[DFT-PBEsol] Sc/P co-substituted Pca2₁ HfO2 (Sc on 6.25% of cation sites, P on 6.25% of cation sites), stress-free, one quasi-random Hf28Sc2P2O64 cell, single domain, axis 1 the long one and 3 along the polarization as counted from fluorite (remark: not checked against measurements): piezoelectric constant d33,f of a clamped film (along c) = -3.85 pm/V